formula, case, theory, remark, result
Si dangling bond bonded to two O atoms and one Si atom near the interface between SiO2 and Si(001) in model 2, "0.9 Å into the amorphous SiO2 from interface 1, total charge +1, reaction: Si-H + H on an anion → bare Si + H2", DFT-HSE06, one path at one site in one model; the bonds that change differ from those named; this method missed its lab check, "transition-state energy relative to the isolated neutral dangling bond, gas-phase H2 and a hole at the Si valence-band maximum -0.21 eV"
a Si dangling bond (backed by two N and one O) near the interface of Si2N2O on Si(001), "3.4 Å into the amorphous Si2N2O from interface 2, total charge +1, reaction: Si-H + H on an anion → bare Si + H2", DFT-HSE06, one path at one site in one model; the bonds that change differ from those named; not checked against measurements, "transition-state energy relative to the isolated neutral dangling bond, gas-phase H2 and a hole at the Si valence-band maximum -0.27 eV; final-state energy relative to the isolated neutral dangling bond, gas-phase H2 and a hole at the Si VBM -1.01 eV"